Simulation summary

## Mg2RuIn2Ga (C2/m)
r2SCAN results
mean distance from Ga to its 12 nearest neighbours: 2.981 Å
mean distance from In to its 12 nearest neighbours: 2.990 Å